Simulation summary

When Ba2MgSnS5 in Cmc21 is calculated with r2SCAN+rVV10, the average volume of barium atoms by Bader partitioning is 25.7 Å^3, the average volume of magnesium atoms by Bader partitioning is 6.3 Å^3, the average volume of tin atoms by Bader partitioning is 17.9 Å^3 and the average volume of sulfur atoms by Bader partitioning is 31.5 Å^3.
When trigonal As₂BaCeO₈ in P3̄ is calculated with r²SCAN, the average volume of barium atoms by Bader partitioning is 25.3 Å^3, the average volume of cerium atoms by Bader partitioning is 16.3 Å^3, the average volume of arsenic atoms by Bader partitioning is 8.0 Å^3 and the average volume of oxygen atoms by Bader partitioning is 17.7 Å^3.
When orthorhombic AlCaGa₂ in Cmcm is calculated with r²SCAN, the average volume of calcium atoms by Bader partitioning is 14.0 Å^3, the average volume of gallium atoms by Bader partitioning is 25.2 Å^3 and the average volume of aluminum atoms by Bader partitioning is 16.1 Å^3.
When tetragonal Au₃In₄RhSr₂ in P4̄m2 is calculated with r²SCAN, the average volume of strontium atoms by Bader partitioning is 20.1 Å^3, the average volume of rhodium atoms by Bader partitioning is 24.4 Å^3, the average volume of gold atoms by Bader partitioning is 29.5 Å^3 and the average volume of indium atoms by Bader partitioning is 22.3 Å^3.